Simulation summary

Q: What does DFT (r2SCAN) give for VSiO3 in C2/c?
A: The net spin moment is 0.0 μ_B/atom.

Task: estimate the DFT (r2SCAN) result for Ru4Sb2Ti3 in #160.
Answer: net spin moment 0.0 μ_B/atom

Q: What does DFT (r2SCAN) give for AuB8Fe8 in #71?
A: The net spin moment is 0.9 μ_B/atom.

Task: estimate the DFT (r2SCAN) result for AlLiMg2O4 in #65.
Answer: net spin moment 0.0 μ_B/atom

Q: What does r2SCAN+U give for double perovskite GeLa2MgO6?
A: The net spin moment is 0.0 μ_B/atom.

Q: What does r2SCAN+rVV10 give for SrCu2SiSe4 in I-42m?
A: The net spin moment is 0.0 μ_B/atom.

Q: What does DFT (r2SCAN) give for Hf2N9Sc8 in #166?
A: The net spin moment is 0.0 μ_B/atom.

Q: What does r2SCAN+rVV10 give for CdZnBe3S5 in P21?
A: The net spin moment is 0.0 μ_B/atom.

Q: What does r2SCAN+rVV10 give for SrMgTe2 in P3m1?
A: The net spin moment is 0.0 μ_B/atom.

Q: What does DFT (r2SCAN) give for Al4BiTi6 in #129?
A: The net spin moment is 0.0 μ_B/atom.

Q: What does DFT (r2SCAN) give for GeO8Sn2Th in #121?
A: The net spin moment is 0.0 μ_B/atom.

Q: What does r2SCAN+rVV10 give for Co3Ga4Li in #229 (remark: the magnetic order is undecided)?
A: The net spin moment is 0.0 μ_B/atom.